Task: estimate the r²SCAN result for tetragonal Ge<sub>3</sub>Pt<sub>4</sub>SiY<sub>2</sub> (No. 115).
Answer: reflectance (450 nm) 38 %, reflectance (550 nm) 48 %, reflectance (633 nm) 48 % and reflectance (650 nm) 49 %

Task: estimate the r²SCAN result for tetragonal AlGa<sub>4</sub>Sc<sub>5</sub> (No. 123).
Answer: reflectance (450 nm) 56 %, reflectance (550 nm) 58 %, reflectance (633 nm) 60 % and reflectance (650 nm) 60 %